Calculated properties

With optB86b-vdW, we obtain for TaWMoAs3 (space group P3m1) (on the lattice of TaWMoP3) a DOS near EF (about ±0.2 eV) of 0.465 states/eV per atom.
Calculations on Heusler TiRu2Al with LDA yield a DOS near EF (about ±0.2 eV) of 0.863 states/eV per atom and a Fermi-surface average of vF of 3.451 10⁵ m/s.
With PBEsol, we obtain for AlB2-type YB2 a DOS near EF (about ±0.2 eV) of 0.331 states/eV per atom, a Fermi-surface average of vF of 5.999 10⁵ m/s, a Voigt–Reuss–Hill shear modulus of 161.2 GPa, an E_VRH of 369.0 GPa, an elastic stiffness constant C11 of 382.6 GPa and an elastic stiffness constant C12 of 47.74 GPa.
In the lab, TiN (Fm-3m) at ambient pressure shows a Young's modulus of 450 GPa (298 K). In the lab, TiN (cubic, Fm-3m) at ambient pressure shows a shear modulus of 192 GPa, a C11 of 631 GPa and a C12 of 165 GPa. Calculations on rock-salt TiN (at 2.5 GPa) with PBEsol yield a DOS near EF (about ±0.2 eV) of 0.399 states/eV per atom, a Fermi-surface average of vF of 7.380 10⁵ m/s, a Voigt–Reuss–Hill shear modulus of 209.5 GPa, an E_VRH of 513.7 GPa, an elastic stiffness constant C11 of 675.7 GPa and an elastic stiffness constant C12 of 131.1 GPa.
With r2SCAN, we obtain for AlB2-type ZrB2 a DOS near EF (about ±0.2 eV) of 0.096 states/eV per atom, an orientationally averaged unscreened plasma frequency of 4.513 eV, a ħω_p,ab of 4.565 eV, an intraband plasma frequency ωp (E ∥ c) of 4.406 eV, a ⟨ρλ⟩ (orientational average) of 23.12 10⁻¹⁶ Ω m² and a resistivity–mean free path product in the basal plane of 22.52 10⁻¹⁶ Ω m².
With SCC-DFTB (tight binding), we obtain for Ag (space group Fm-3m, #225) (+4.5% shear strain between [110] and [001]) a DOS near EF (about ±0.2 eV) of 0.334 states/eV per atom, a Fermi-surface average of vF of 11.71 10⁵ m/s, an energy relative to the unstrained structure of 1.077 meV/atom and a τ of 0.852 GPa.
Calculations on CsCl-type MgLa (+1% uniaxial strain along [001]) with PBE yield a DOS near EF (about ±0.2 eV) of 0.992 states/eV per atom, a Fermi-surface average of vF of 3.648 10⁵ m/s, an energy relative to the unstrained structure of 0.393 meV/atom and a uniaxial stress (tension positive) of 0.316 GPa.
With r2SCAN, we obtain for B2 CoAl (space group Pm-3m) (+2.25% uniaxial strain along [110], other dimensions held) a DOS near EF (about ±0.2 eV) of 0.365 states/eV per atom, an orientationally averaged unscreened plasma frequency of 3.738 eV, a ⟨ρλ⟩ (orientational average) of 20.12 10⁻¹⁶ Ω m², an energy relative to the unstrained structure of 6.909 meV/atom and a uniaxial stress (tension positive) of 8.382 GPa.
With revPBE, we obtain for niccolite (NiAs) (-1% biaxial strain in the (0001) plane) a DOS near EF (about ±0.2 eV) of 0.607 states/eV per atom, an energy relative to the unstrained structure of 1.683 meV/atom and a mean in-plane normal stress in the tension-positive convention of -1.927 GPa.
Calculations on L11 PtCu (space group R-3m, #166) (+3% biaxial strain in the (0001) plane) with r2SCAN (remark: doubtful) yield a DOS near EF (about ±0.2 eV) of 0.458 states/eV per atom.
With LDA, we obtain for TaC (space group P-6m2) (on the lattice of WC) a DOS near EF (about ±0.2 eV) of 0.678 states/eV per atom and a Fermi-surface average of vF of 4.352 10⁵ m/s.
With LDA, we obtain for C54 TiSi2 (at 8 GPa) a DOS near EF (about ±0.2 eV) of 0.349 states/eV per atom.
Calculations on Li3Ga2 (space group R-3m) (+5.4% shear strain between [0001] and [11-20]) with PBE yield a DOS near EF (about ±0.2 eV) of 0.180 states/eV per atom, an orientationally averaged unscreened plasma frequency of 5.708 eV and a ⟨ρλ⟩ (orientational average) of 15.19 10⁻¹⁶ Ω m².
Calculations on α-Ta2C (space group P-3m1, #164) with LDA yield a DOS near EF (about ±0.2 eV) of 0.238 states/eV per atom and a Fermi-surface average of vF of 4.263 10⁵ m/s.
Calculations on SrAl2 (space group Fd-3m, #227) (on the lattice of SrRh2) with PBEsol yield a DOS near EF (about ±0.2 eV) of 0.460 states/eV per atom, an orientationally averaged unscreened plasma frequency of 5.180 eV and a ⟨ρλ⟩ (orientational average) of 12.39 10⁻¹⁶ Ω m².
With SCAN, we obtain for Cu3Au-type Pt3Sn a DOS near EF (about ±0.2 eV) of 0.294 states/eV per atom and a Fermi-surface average of vF of 3.370 10⁵ m/s.
Calculations on AuCuGe2 (space group P-3m1, #164) (on the lattice of AuCuSn2) with PBEsol yield a DOS near EF (about ±0.2 eV) of 0.397 states/eV per atom, a Fermi-surface average of vF of 9.562 10⁵ m/s, an orientationally averaged unscreened plasma frequency of 7.175 eV, a ħω_p,ab of 7.562 eV, an intraband plasma frequency ωp (E ∥ c) of 6.328 eV and a ⟨ρλ⟩ (orientational average) of 9.775 10⁻¹⁶ Ω m².
With PBE, we obtain for AlB2-type NbB2 a DOS near EF (about ±0.2 eV) of 0.353 states/eV per atom and a Fermi-surface average of vF of 8.031 10⁵ m/s.
Calculations on Heusler LiPd2Ge (space group Fm-3m) with AM05 yield a DOS near EF (about ±0.2 eV) of 0.433 states/eV per atom and a Fermi-surface average of vF of 7.383 10⁵ m/s.
With PBEsol, we obtain for TaV2N3 (space group P-6m2, #187) (remark: doubtful) a DOS near EF (about ±0.2 eV) of 0.122 states/eV per atom.
Calculations on B2 RuAl with optB88-vdW yield a DOS near EF (about ±0.2 eV) of 0.820 states/eV per atom, a Fermi-surface average of vF of 5.389 10⁵ m/s, an orientationally averaged unscreened plasma frequency of 7.707 eV and a ⟨ρλ⟩ (orientational average) of 5.663 10⁻¹⁶ Ω m².
With PW91, we obtain for ZrTaC2 (space group P4/mmm) a DOS near EF (about ±0.2 eV) of 0.289 states/eV per atom and a Fermi-surface average of vF of 7.448 10⁵ m/s.
Calculations on BaSn5 (space group P6/mmm, #191) (on the lattice of BaAu5) with PBE yield a DOS near EF (about ±0.2 eV) of 0.507 states/eV per atom.
Calculations on LaB6 (space group Pm-3m) (+3% uniaxial strain along [001], other dimensions held) with PBEsol yield a DOS near EF (about ±0.2 eV) of 0.137 states/eV per atom, an energy relative to the unstrained structure of 12.95 meV/atom and a uniaxial stress (tension positive) of 13.42 GPa.